## VRu2Ga in Fm-3m, cubic, (110)-oriented surface, 4.2 Å thick
HSE06 results
density of states within about 0.2 eV of the Fermi level: 0.448 states/eV per atom

## HfTa5Mo6 in Immm, orthorhombic
PBEsol results
lowest optical phonon at the zone centre (negative if imaginary): 112.1 cm⁻¹

## Ba2CuO3 in Immm, orthorhombic, (100)-oriented surface, 3.8 Å thick
HSE06 results
remark: doubtful
work function: 1.5 eV

## Ba6O5F in C2/m, monoclinic
PBEsol results
remark: without LO-TO splitting
highest zone-center phonon frequency: 331 cm-1

## MgRhCuSn in F-43m, cubic
PBEsol results
elastic constant C44: 75.49 GPa
Poisson's ratio (Hill average): 0.375

## Nb2Cr3Co in R-3m, rhombohedral, Fe dopant on a Co site, 1 of 4 replaced
r²SCAN results
spin polarisation near the Fermi level: -0.09 %
largest spin moment on one atom: 2.537 μB

## HfTi2C in Cmmm, orthorhombic, (100)-oriented surface, 9.2 Å thick
r²SCAN results
mean distance to the nearest neighbour: 2.123 Å
distance between the film's outermost nuclei: 7.183 Å
shortest distance between two atoms: 2.076 Å

## ZnCrPO5 in P-1, triclinic, neutral Zn vacancy defect, 32 atoms per supercell
PBEsol results
net spin moment of the cell: 0.000 μB
largest spin moment on one atom: 2.156 μB

## Ti5Se4 in I4/m, S substituting for Se, 1 in 12
r²SCAN+SOC results
density of states within about 0.4 eV of the Fermi level: 0.742 states/eV per atom

## Sn8Ge2S9Se in P1, neutral Sn vacancy (site 3 of 8), 40-atom cell, from the pure elements
HSE06 results
remark: doubtful: it includes the strain energy of another functional's geometry
formation energy: -0.1 eV

## Pb7Se5Te2 in C2/m, monoclinic, In dopant on a Pb site (site 1 of 4), 1 of 21 replaced
HSE06 results
remark: doubtful: it includes the strain energy of another functional's geometry
substitution energy: 0.8 eV

## CoPt in I41/amd, tetragonal, (001)-oriented surface, 9.4 Å thick
r²SCAN results
work function: 5.1 eV